Calculated properties

DFT-HSE06 predicts that B on Al's site next to Y on Al's site in wurtzite AlN (P63mc) (in its lowest form at each charge) (remark: a charge isn't stable at this strain; not checked against measurements) has a formation energy at +2% (001) biaxial strain relative to the unstrained crystal, charge state -1, Fermi level at the valence band maximum of -829 meV.
DFT-HSE06 gives C on O's site next to interstitial K in α-quartz SiO2 (P3221) (in its lowest form at each charge) (remark: the supercell may bias an open shell's anisotropy; depends on the cell's size; it may have changed its form; not checked against measurements) a formation energy at +2% (001) biaxial strain relative to the unstrained crystal, charge state +1, Fermi level at the valence band maximum of -267 meV.
DFT-HSE06 predicts that the W_Hf–Sc_Hf center in HZO (Pc, #7) (alloy with ordered site occupancies, energetically preferred defect structure taken separately for each charge) (remark: the supercell may bias an open shell's anisotropy; it may have changed its form; not checked against measurements) has a change in defect formation energy at +2% biaxial strain in the (001) plane for charge state 0 of 23 meV.